DFT results

Compound, Space group, System, Method, Remark, Result
monoclinic Pd₂ScMg₂, "C2/m, no. 12", +0.8% axial strain in the [001] direction, PBEsol, -, lowest optical phonon at the zone centre (negative if imaginary) 83.60 cm⁻¹
Y3RuAl3Sn2, P-62m, -, HSE06, doubtful: it includes the strain energy of another functional's geometry, formation energy -0.81 eV/atom
TaTiGe, Fmmm, -, r2SCAN, -, formation energy -0.51 eV/atom
orthorhombic Ba₄SeS₂Te, "Pmmm, no. 47", +1.5% axial strain in the [001] direction, HSE06, -, calculated band gap 2.64 eV
BaMgCu, P4/nmm, -, r2SCAN+rVV10+SOC, -, density of states within about 0.2 eV of the Fermi level 0.730 states/eV per atom
orthorhombic CdAu₂SiS₄, "Pmn2₁, no. 31", -, PET-MAD-S 1.6 (machine-learned potential), -, bulk modulus 27 GPa
Cu3Si4, I4/mmm, -, r2SCAN, -, density 5.329 g/cm³; mean distance to the nearest neighbour 2.382 Å; lattice constant a 3.348 Å; lattice constant c 16.85 Å; mean distance from the Cu site to its first shell of neighbours 2.770 Å
tetragonal AlCuTa₂, "I4/mmm, no. 139", -, HSE06, -, density of states within about 0.2 eV of the Fermi level 0.345 states/eV per atom; mean Fermi velocity 6.783 10⁵ m/s
CaCu2, Imma, -, MACE-MPA-0 (machine-learned potential), -, shear modulus (Hill average) 23.39 GPa; Young's modulus (Hill average) 60.73 GPa; Poisson's ratio (Hill average) 0.298; longitudinal speed of sound in a polycrystal 4.080 km/s; transverse speed of sound in a polycrystal 2.187 km/s; elastic Debye temperature 272.9 K
Al2TeSe4, I4/m, "+2% biaxial strain in the (001) plane, other dimensions held", DD-r2SCANH, -, calculated smallest direct gap 2.776 eV
tetragonal HgPtTi, "P4/nmm, no. 129", strained +2.4% in shear between [100] and [001], rMS-RPBEl, -, density of states within about 0.2 eV of the Fermi level 0.783 states/eV per atom; energy relative to the unstrained cell 0.971 meV/atom; shear stress 0.896 GPa
luzonite-type In₀.₂₅Ga₀.₇₅P, -, -, PBEsol0, -, volume 21.0 Å³/atom
tetragonal PdNiPt₈, "P4/m, no. 83", "+1.6% (001) biaxial strain, out-of-plane dimension fixed", PBEsol, without LO-TO splitting, highest zone-center phonon 190 cm-1
zinc-blende BeSe, F-43m, -1.5% biaxial strain in the (001) plane, PET-OMat-S (machine-learned potential), -, volume 17.0 Å³/atom
cubic tantalum trialuminide, "Pm3̄m, no. 221", -, r2SCAN, -, density of states within about 0.2 eV of the Fermi level 0.485 states/eV per atom; mean Fermi velocity 6.439 10⁵ m/s
CaNb2O6, C2/m, -, r2SCAN, -, lowest optical phonon at the zone centre (negative if imaginary) 144.9 cm⁻¹; mean lattice thermal conductivity at 300 K 6.608 W/(m K); mean lattice thermal conductivity at 300 K with a single isotope of each element 6.623 W/(m K)